Simulation summary

Within DFT-r2SCAN, Cd2MgHgS2Te2 [Cm] is found to have a crystallographic density D_x of 5.387 g/cc, an average distance from each atom to its closest neighbor of 2.629 angstrom, a lattice constant a of 7.577 angstrom, a b-axis length of 13.12 angstrom, a c lattice constant of 14.30 angstrom and a ∠(a, c) of the conventional cell of 90.17 °.